Calculated properties

According to LAK on r2SCAN geometries, an O atom (bonded to 2 In, 1 Ga and 1 Zn; 3.60 Å from the defect) at interstitial H (charge +1; as a hydroxyl; nearest metals Zn at 2.5 Å, Ga at 2.6 Å, Zn at 2.6 Å, In at 2.6 Å and In at 2.8 Å) in low-density amorphous structure of InGaZnO4 at 4.75 grams per cubic centimetre (remark: such values missed their lab check; a learned potential made the glass) has a nuclear quadrupole coupling constant C_Q of ¹⁷O of -1.96 MHz.